Computed values

N at an interstitial site in bixbyite indium(III) oxide (net spin 2 μB at charge +1 and 1 μB at charge 0) was studied in HISS (remark: such barriers missed their lab check, and real ones can be far lower), where its E_b,n (classical, CC diagram, q = +1 before capture) equals 0.06 eV and its non-radiative electron-capture barrier by Marcus theory, starting from charge state +1 equals 0.05 eV.
A Ni substitutional on Zr in monoclinic zirconium dioxide (net spin 2 μB at charge +2 and 1 μB at charge +1, in a metastable form at charge +1) was studied in HSE06 (remark: the same atoms are lower as another defect; a real capture probably passes through an excited state; the host also self-traps holes; such barriers missed their lab check, and real ones can be far lower), where its classical barrier for hole capture at charge state +1 (configuration-coordinate diagram) equals 0.05 eV and its Marcus hole-capture barrier, q = +1 equals 0.05 eV.
Within r²SCAN, a Mn substitutional on Ti in rutile (titania) (net spin 3 μB at charge 0 and 4 μB at charge -1) (remark: depends on the cell's size; the host also self-traps holes; such barriers missed their lab check, and real ones can be far lower) is found to have a classical barrier for hole capture at charge state -1 (configuration-coordinate diagram) of 0.10 eV and a Marcus hole-capture barrier, q = -1 of 0.13 eV.
A N substitutional on O in zirconium orthosilicate in I41/amd (net spin 0 μB at charge +5 and 1 μB at charge +4, in a metastable form at charge +4) was studied in HSE06 (remark: it has rearranged away from the named sites; the same atoms are lower as another defect; a lower electronic state was found; an unsure charge correction; one vibration describes it poorly; such barriers missed their lab check, and real ones can be far lower), where its classical barrier for hole capture at charge state +4 (configuration-coordinate diagram) equals 1.16 eV.
A native Al interstitial in aluminum nitride (net spin 1 μB at charge +2 and 0 μB at charge +1) was studied in HISS (remark: one charge is never the lowest (negative U); such barriers missed their lab check, and real ones can be far lower), where its E_b,n (classical, CC diagram, q = +2 before capture) equals 0.79 eV, its non-radiative electron-capture barrier by Marcus theory, starting from charge state +2 equals 0.26 eV and its Marcus hole-capture barrier, q = +1 equals 1.26 eV.
Within DD-r2SCAN, the P–H complex (P_Si–H_i) in quartz (silicon dioxide) in P3221 (net spin 1 μB at charge -1 and 0 μB at charge -2, in a metastable form at charge -1) (remark: one charge is never the lowest (negative U); the pair isn't bound at some charges; such barriers missed their lab check, and real ones can be far lower) is found to have an E_b,n (classical, CC diagram, q = -1 before capture) of 0.48 eV and a non-radiative electron-capture barrier by Marcus theory, starting from charge state -1 of 0.49 eV.
Within r²SCAN, the Zr–vacancy complex (Zr_Ga–Vac_Ga) in monoclinic gallium(III) oxide (on the Ga site with 4 O neighbours at a mean 1.84 Å and the Ga site with 4 O neighbours at a mean 1.84 Å, net spin 2 μB at charge 0 and 1 μB at charge -1) (remark: it has rearranged away from the named sites; one charge is never the lowest (negative U); the host also self-traps holes; from an extrapolated curve; such barriers missed their lab check, and real ones can be far lower) is found to have a classical barrier for hole capture at charge state -1 (configuration-coordinate diagram) of 0.00 eV and a Marcus hole-capture barrier, q = -1 of 0.00 eV.
Within r²SCAN, a Cu substitutional on Ga in gallium(III) arsenide (net spin 1 μB at charge -1 and 0 μB at charge -2) (remark: such barriers missed their lab check, and real ones can be far lower) is found to have an E_b,n (classical, CC diagram, q = -1 before capture) of 0.52 eV, a non-radiative electron-capture barrier by Marcus theory, starting from charge state -1 of 0.69 eV and a Marcus hole-capture barrier, q = -2 of 0.50 eV.
Within r²SCAN, the S–Sn complex (S_N–Sn_Ga) in gallium(III) nitride (net spin 0 μB at charge +2 and 1 μB at charge +1, in a metastable form at charge +2) (remark: the pair isn't bound at some charges; such barriers missed their lab check, and real ones can be far lower) is found to have a classical barrier for hole capture at charge state +1 (configuration-coordinate diagram) of 0.95 eV.
Within HISS, a vanadium substitutional on Mg in magnesia (net spin 1 μB at charge +2 and 2 μB at charge +1) (remark: the carrier changes its orbital on the way; from an extrapolated curve; such barriers missed their lab check, and real ones can be far lower) is found to have a classical barrier for hole capture at charge state +1 (configuration-coordinate diagram) of 0.07 eV.
Within HISS, the Al–Sn complex (Al_Si–Sn_Si) in silicon (net spin 1 μB at charge 0 and 0 μB at charge -1) (remark: the pair isn't bound at some charges; from an extrapolated curve; such barriers missed their lab check, and real ones can be far lower) is found to have an E_b,n (classical, CC diagram, q = 0 before capture) of 0.92 eV and a classical barrier for hole capture at charge state -1 (configuration-coordinate diagram) of 0.06 eV.
The Sc–vacancy complex (Sc_Hf–Vac_O) in HZO in Pc (on the O site with 2 Hf + 1 Zr neighbours at a mean 2.11 Å, net spin 0 μB at charge +1 and 1 μB at charge 0) was studied in DD-r2SCAN (remark: such barriers missed their lab check, and real ones can be far lower), where its E_b,n (classical, CC diagram, q = +1 before capture) equals 0.18 eV and its non-radiative electron-capture barrier by Marcus theory, starting from charge state +1 equals 0.13 eV.
Ni at an interstitial site in monoclinic hafnia in P21/c (net spin 1 μB at charge -1 and 0 μB at charge -2) was studied in r²SCAN (remark: one charge is never the lowest (negative U); one vibration describes it poorly; such barriers missed their lab check, and real ones can be far lower), where its E_b,n (classical, CC diagram, q = -1 before capture) equals 0.25 eV.
A Sb substitutional on In in indium(III) phosphide (net spin 1 μB at charge +1 and 0 μB at charge 0) was studied in HISS (remark: such barriers missed their lab check, and real ones can be far lower), where its E_b,n (classical, CC diagram, q = +1 before capture) equals 0.02 eV, its non-radiative electron-capture barrier by Marcus theory, starting from charge state +1 equals 0.02 eV, its classical barrier for hole capture at charge state 0 (configuration-coordinate diagram) equals 2.42 eV and its Marcus hole-capture barrier, q = 0 equals 1.70 eV.
Within r²SCAN, the vacancy–H complex (Vac_N–H_i) in β-silicon nitride (on the N site with 3 Si neighbours at a mean 1.73 Å, net spin 0 μB at charge +2 and 1 μB at charge +1) (remark: one charge is never the lowest (negative U); such barriers missed their lab check, and real ones can be far lower) is found to have a classical barrier for hole capture at charge state +1 (configuration-coordinate diagram) of 0.00 eV and a Marcus hole-capture barrier, q = +1 of 0.02 eV.
Cl on C's site next to interstitial C in 4H-SiC in P63mc (on the hexagonal site of C, net spin 0 μB at charge +1 and 1 μB at charge 0, in a metastable form at charge +1) was studied in r²SCAN (remark: it has rearranged away from the named sites; from an extrapolated curve; such barriers missed their lab check, and real ones can be far lower), where its E_b,n (classical, CC diagram, q = +1 before capture) equals 0.06 eV.
Within DD-r2SCAN, H at an interstitial site in α-quartz germania in P3121 (net spin 1 μB at charge 0 and 0 μB at charge -1) (remark: one charge is never the lowest (negative U); one vibration describes it poorly; such barriers missed their lab check, and real ones can be far lower) is found to have an E_b,n (classical, CC diagram, q = 0 before capture) of 0.00 eV, a non-radiative electron-capture barrier by Marcus theory, starting from charge state 0 of 0.02 eV and a Marcus hole-capture barrier, q = -1 of 1.11 eV.
Within HSE06, a Zr substitutional on Al in sapphire (aluminum oxide) (net spin 1 μB at charge 0 and 2 μB at charge -1) (remark: such barriers missed their lab check, and real ones can be far lower) is found to have an E_b,n (classical, CC diagram, q = 0 before capture) of 0.03 eV and a non-radiative electron-capture barrier by Marcus theory, starting from charge state 0 of 0.03 eV.
S on O's site in rutile SnO2 in P42/mnm (net spin 1 μB at charge +5 and 0 μB at charge +4) was studied in r²SCAN (remark: one charge is never the lowest (negative U); the same atoms are lower as another defect; it has rearranged away from the named sites; an unsure charge correction; one charge would lose its carrier to a band; such barriers missed their lab check, and real ones can be far lower), where its classical barrier for hole capture at charge state +4 (configuration-coordinate diagram) equals 0.46 eV.
A Cr substitutional on Cd in cadmium telluride (net spin 4 μB at charge 0 and 5 μB at charge -1) was studied in r²SCAN (remark: the carrier changes its orbital on the way; from an extrapolated curve; such barriers missed their lab check, and real ones can be far lower), where its classical barrier for hole capture at charge state -1 (configuration-coordinate diagram) equals 1.52 eV.